Calculated properties

Crystal	Space group	System	Functional	Remark	Result
CoSi2	Fm-3m	Ar migration by the interstitial mechanism, at rest Ar takes a site of Co and pushes that atom out	RPBE on rescaled r2SCAN geometries	not checked against measurements; the small cell strains the saddle, raising its energy; an unconverged hop may be higher; a lower path may have been missed	migration barrier for 3D diffusion without ZPE correction 2.65 eV; ZPE-corrected 3D migration barrier (ZPE from r2SCAN) 2.64 eV
second transition state for aqueous F⁻ cleaving the Si-Si bond of the Si model cluster Si(OH)3-SiH2SiH3	-	3 further explicit waters, etchant at 1 mol/L, associative path; at this point: Si-Si breaks	B3LYP-D4/C-PCM	-	Si–Si distance to the leaving group 3.015 Å; imag. freq. (abs. value) 104 cm-1
m-hafnium dioxide	-	niobium atom occupying a hafnium lattice site (Nb_Hf), charge 0, spin 1/2, about C1 symmetry, nucleus: Nb with 7 O at 2.00 to 2.26 Å, part of the defect and with the most spin	PBEsol on HSE06 geometries	transition-metal guests' couplings missed their lab check; the orbital term is left out, and may be large	dipolar ⁹³Nb hyperfine coupling T (A∥ = A_iso + 2T) 99.4 MHz
clean monoclinic ZrO2(-111) surface	-	surface Zr atom (bonded to 6 O, and to O of the adsorbate; 1.4 Å below the adsorbate-free surface's top heavy atom) beside reacted SiMe3(OMe) (split into C3H9Si (on O) and CH3O (on Zr)), coverage 0.75 per nm²	r2SCAN ΔSCF on r2SCAN+rVV10 geometries	its lab check passed, but had no case like this; its calibration, in a metal, may not carry over; other products may be lower; less sure for a transition metal in a compound	Zr 3d5/2 BE (vs. E_vac of the adsorbate-free surface, one-point calibration to experiment) 186.75 eV
interstitial O near the interface of amorphous La2O3 on amorphous SiO2	-	3.3 Å into the amorphous La2O3 from interface 1, bonded to 3 La + 1 O at charge 0, bonded to 4 La at charge -2	HSE06 hybrid DFT	one site in one model; the defect moves or rebonds away from this site	total spin magnetic moment (q = -1) 1 μ_B; shortest bond distance from the O atom, to a neighbouring La, charge state -1 2.306 Å; q_IAO(O), charge state -1 -0.79 e; Hirshfeld spin on the main spin-bearing atom, O, q = -1 0.77 μ_B
Al(C2H5)3 adsorbed on Al-terminated Al3Ti(110) precovered with 7.1 CH3 per nm²	-	1.4 nm² cell	optB88-vdW//rev-vdW-DF2	the same calculation in rev-vdW-DF2 missed its lab check on clean surfaces; it may split as it lands; the layer has a lower arrangement that the search missed; the search may have missed a lower arrangement of the layer; the layer is metastable	chemisorption or physisorption energy (negative if bound) -0.84 eV
amorphous oxide of In and Ga in the atomic ratio 1:5	-	In atom (neighbours O at 2.12, 2.14, 2.14, 2.16, 2.22 and 2.43 Å; nearest metal Ga at 3.09 Å; 3.91 Å from the defect) at interstitial H (charge +1; as a hydroxyl; nearest metals Ga at 2.5 Å, Ga at 2.6 Å, In at 2.8 Å, Ga at 2.8 Å and Ga at 2.8 Å)	r2SCAN ΔSCF	not checked against measurements; a learned potential made the glass; includes a lasting rearrangement of the glass; without the cell's charged background, about 0.2 eV higher per unit of positive charge	ΔEB(In 3d) with respect to the pristine-film In average -0.37 eV
amorphous oxide with a metal composition of In:Ga:Zn = 2:3:1	-	Ga atom (bonded to 4 O; 2.99 Å from the defect) at an O vacancy holding one H (charge -1; as H on metal; the missing O was bonded to 3 In; nearest metals In at 1.8 Å, In at 2.3 Å, In at 2.5 Å, Zn at 2.9 Å and Ga at 3.0 Å)	r2SCAN meta-GGA	such values missed their lab check; a learned potential made the glass; metals trap two of the electrons, and in HSE06 such forms are almost never as stable as charge +1	C_Q (e²qQ/h) of ⁷¹Ga 17.9 MHz; electric field gradient asymmetry parameter 0.63
amorphous oxide with a metal composition of In:Ga:Zn = 5:1:6	-	Zn atom (neighbours O at 1.88, 1.88 and 1.90 Å; nearest metal Zn at 2.63 Å; 2.14 Å from the defect) at an O vacancy (charge +2; the missing O was bonded to 2 In and 2 Zn; nearest metals Zn at 2.1 Å, In at 2.2 Å, In at 2.6 Å, Zn at 2.8 Å and Zn at 3.1 Å)	LAK ΔSCF on r2SCAN geometries	not checked against measurements; a learned potential made the glass; without the cell's charged background, about 0.2 eV higher per unit of positive charge	ΔEB(Zn 2p) with respect to the pristine-film Zn average 0.87 eV
amorphous oxide with a metal composition of In:Ga:Zn = 4:2:3	-	O atom (of those within 4 Å) whose 1s level changes most at an O vacancy holding one H (charge -1; with two electrons trapped on metals)	LAK on r2SCAN geometries	such values missed their lab check; a learned potential made the glass; most sites may ionize in a larger cell; some sites include a lasting rearrangement of the glass; most sites are probably less stable than at charge +1	average absolute ¹⁷O quadrupole coupling constant C_Q for 23 sites 3.65 MHz; lowest absolute value of C_Q(¹⁷O) across 23 sites 1.69 MHz; highest absolute value of C_Q(¹⁷O) across 23 sites 5.30 MHz; variability (1 SD) in the magnitude of the ¹⁷O QCC (C_Q) across 23 sites 1.19 MHz; average of abs(C_Q) for oxygen-17 over the 3 sites where it is bound to 2 In, 1 Ga and 1 Zn 2.38 MHz; mean abs(C_Q) of ¹⁷O over 5 sites coordinated by 3 In 3.78 MHz
amorphous oxide of In and Zn in the atomic ratio 1:5	-	Zn atom (neighbours O at 1.91, 1.94 and 2.03 Å; H at 1.65 Å; nearest metal Zn at 2.86 Å; 1.65 Å from the defect) at interstitial H (charge -1; as H on metal; nearest metals Zn at 1.7 Å, Zn at 1.7 Å, Zn at 2.1 Å, Zn at 2.6 Å and In at 3.1 Å)	r2SCAN ΔSCF	not checked against measurements; a learned potential made the glass; usually not the lowest form at this charge; without the cell's charged background, about 0.2 eV higher per unit of positive charge	ΔEB(Zn 2p) with respect to the pristine-film Zn average -0.09 eV
zinc-blende SiGe	F-43m	Mn on Si's site, an ordered alloy, charge +1, spin 1, about Td symmetry, nucleus: Si with 4 Ge at 2.40 Å, 6.8 Å from the atom with the most spin, mean of 12 alike	r2SCAN on HSE06 geometries	may be spin-contaminated	Voronoi spin population of the atom -0.002 electrons
H2O2(ads) → OOH(ads) + H(ads) on MeCp-covered Ir(111) (1.9 MeCp/nm²)	-	1.61 nm² cell	rev-vdW-DF2	this method missed its lab check on clean surfaces' barriers	activation barrier relative to the adsorbed reactant 0.40 eV
S vacancy with added H near the interface of amorphous Al2O3 on monolayer MoS2	-	1.5 Å into the monolayer MoS2 from interface 1	TASK	one site in one model; one charge is only metastable; the same calculation in HSE06 missed its lab check	Et − EV (-1/-2, ML MoS2) 2.33 eV
wurtzite AlN	P63mc	Sb on N's site, net spin 1 μB at charge +1 and 0 μB at charge 0	HISS + one-dimensional multiphonon theory with HSE06 coupling	the carrier changes its orbital on the way; from an extrapolated curve; such values missed their lab check badly, and real capture can be far faster	direct multiphonon-emission cross section for valence-band hole capture at room temperature, q = 0 1.9e-20 cm²
short-circuited Pt/BaTiO3/Pt heterostructure (tetragonal P4mm film, all layers (001)-oriented)	-	17 cation planes thick, ending in BaO, fcc Pt strained to fit the film, abrupt single-domain model, with Pb in place of all the outermost cations at its top interface, at the top electrode	TASK on r2SCAN+rVV10 geometries	the same calculation in r2SCAN+rVV10 missed its lab check; includes any change in the interface's bonding	ΔΦB for electrons (P away from electrode − P toward electrode) 0.23 eV